Calculated properties

[optB88-vdW//r2SCAN+rVV10] clean Cu(110) surface, reaction [C6H6N]* + MoCl5 → Cl* + [C6H6N]MoCl4* at a full inhibitor layer of aniline (bound by aniline → C6H6N* + ½ H2; 3.7 per nm²), 1.08 nm² surface unit cell (remark: not checked against measurements; a lower path may exist; an unconfirmed saddle): transition-state energy (relative to the separated reactants) = -0.45 eV
[r2SCAN+rVV10] a-HfO₂ (6.7 OH/nm²), reaction O-H* + Hf(OiPr)4 → O-Hf(OiPr)3* + iPrOH (Hf(OiPr)4 = tetraisopropoxohafnium), 2.39 nm² surface unit cell (remark: one patch of a glass that a learned potential made): length of the new Hf-O bond in the product = 1.92 Å
[transition-state theory on r2SCAN+rVV10] clean W(110) surface, reaction C3H7O* → C3H7* + O* at a full inhibitor layer of isopropanol (bound by iPrOH → C3H7O* + ½ H2; 4.0 per nm²), 1.48 nm² surface unit cell (remark: this method missed its lab check on layers' densities and losses; a higher saddle may lie on the way; an unconfirmed saddle; an upper limit; its electronic state is in doubt; the products may lie far above their lowest places; with estimated vibrations): log10 of the reverse rate constant in s⁻¹ (250 °C) = -0.6
[optB88-vdW//r2SCAN+rVV10] clean TiN(100), reaction Ru(cymene)(chd) → Ru(cymene)* + chd* (Ru(cymene)(chd) = (1,3-cyclohexadiene)(p-cymene)ruthenium) at a full inhibitor layer of butanethiol (bound by BuSH → C4H9S* + ½ H2; 5.6 per nm²), 1.78 nm² surface unit cell (remark: not checked against measurements; a structure isn't fully relaxed; a surface atom is drawn up, over an unknown barrier; its electronic state is in doubt; the inhibitors move aside, over an unknown barrier; the reference layer relaxed to a lower form; the top may be a constrained point on the way into the layer): transition-state energy (relative to the separated reactants) = 8.22 eV
[r2SCAN+rVV10] clean Ru(0001) surface, reaction Ru(tmm)(CO)3 → Ru(tmm)(CO)2* + CO* (Ru(tmm)(CO)3 = tricarbonyl(trimethylenemethane)ruthenium) at a full inhibitor layer of butyltrihydroxysilane (bound by Si(nBu)(OH)3 → SiC4H11O3* + ½ H2; 5.1 per nm²), less one molecule per cell,, 1.57 nm² surface unit cell (remark: not checked against measurements; the reference layer relaxed to a lower form; the top may be a constrained point on the way into the layer): transition-state energy (relative to the separated reactants) = 0.20 eV, shift of the transition-state energy by the inhibitor (inhibited less uninhibited surface, each at its best site) = 4.14 eV
[transition-state theory on r2SCAN+rVV10] methylated amorphous SiO2 (a model of SiOCH), with 2.8 Si-CH3 and 1.4 OH per nm², reaction O-H* + Ru(acac)3 → O-Ru(acac)2* + Hacac (Ru(acac)3 = tris(acetylacetonato)ruthenium) at a full inhibitor layer of acetic acid (bound by AcOH + OH* → C2H3O2* + H2O; 0.7 per nm²), 1.45 nm² cell, gas at 10 Pa (remark: not checked against measurements; one patch of a glass that a learned potential made; the slab may have a lower form; with estimated vibrations): log10 of the prefactor of desorption of the gaseous product in s⁻¹ (250 °C) = 19.3, log10 of the rate constant of desorption of the gaseous product in s⁻¹ (250 °C) = 7.5